Calculations on Na₄SeS [P4/mmm, No. 123] with PBEsol+D3(BJ) (remark: doubtful: it includes the strain energy of another functional's geometry) yield a ΔE_mix vs. Fm3̄m Na₂S and Fm3̄m Na₂Se of 3.908 meV atom⁻¹.